First-principles data

Q: What does r²SCAN + Landauer transport give for Co substituting for Si at the (011) twin boundary in MnP-type NiSi (3.01 solute atoms per nm²) (remark: this method missed its lab check on pure metals' clean boundaries; the solute hardly binds there; the solute's site lies off the boundary plane; what a magnetic solute adds depends strongly on the functional; may not be converged)?
A: The specific resistance, ↑ spin channel only is 6.04 fΩ m² and the RA of the spin-down channel alone is 5.26 fΩ m².